First-principles data

Formula	Symmetry	Case	Theory	Remark	Result
corundum (aluminum oxide)	-	chlorine–gallium complex (Cl_O–Ga_Al), charge 0, spin 1/2, about C1 symmetry, nucleus: O with 3 Al at 1.81 to 1.93 Å and 1 Ga at 1.90 Å, 1.9 Å from the atom with the most spin	r2SCAN on HSE06 geometries	this charge is never the stable one	quadrupolar coupling constant χ of oxygen-17 1.53 MHz; atomic spin population (Voronoi partitioning) 0.118 electrons
β-gallium(III) oxide	-	substitutional calcium impurity at the gallium site, charge +1, spin 1, on the Ga site with 6 O at a mean 2.00 Å, about C1 symmetry, nucleus: O with 2 Ga at 1.91 to 2.06 Å and 1 Ca at 2.31 Å, with the most spin	r2SCAN on HSE06 geometries	-	quadrupolar coupling constant χ of oxygen-17 -11.1 MHz; atomic spin population (Voronoi partitioning) 0.697 electrons
monoclinic zirconium dioxide	-	substitutional technetium impurity at the zirconium site, charge -1, spin 1, about C1 symmetry, nucleus: O with 2 Zr at 2.04 to 2.13 Å and 1 Tc at 2.10 Å, 2.1 Å from the atom with the most spin	r2SCAN on HSE06 geometries	-	quadrupolar coupling constant χ of oxygen-17 -2.82 MHz; atomic spin population (Voronoi partitioning) 0.037 electrons
monoclinic hafnia	P21/c, no. 14	titanium–oxygen complex (Ti_Hf–O_i), charge +1, spin 1/2, about C1 symmetry, nucleus: O with 1 O at 1.36 Å and 3 Hf at 2.17 to 2.75 Å, part of the defect and with the most spin	DD-PBE0 on HSE06 geometries	the sign means little, as η is near 1	quadrupolar coupling constant χ of oxygen-17 14.2 MHz